Simulation summary

We ran SevenNet-l3i5 (machine-learned potential) on a two-dimensional structure of niobium diselenide (cell parameters taken from MoSe$_{2}$) (remark: without LO-TO splitting) and found that its top zone-centre optical mode is 291 cm-1.

We ran r²SCAN on SnGe5Si2 [P3m1] (-1.5% uniaxial strain along [0001], other dimensions held) and found that its mean nearest-neighbor separation is 2.431 Å, its shortest Sn–neighbor distance in the first coordination shell is 2.540 Å and its maximum first-shell Sn–neighbour separation r$_{max}$ is 2.605 Å.

We ran PET-OMAD-S (machine-learned potential) on ordered Sn$_{0.375}$Si$_{0.625}$ [C2/c, no. 15] and found that its elastic Debye temperature θ$_{D}$ is 314.6 K.

When V$_{3}$Mo [Fm$\bar{3}$m, no. 225] is calculated with SevenNet-0 (machine-learned potential) (remark: without LO-TO splitting), the top zone-centre optical mode is 164 cm-1.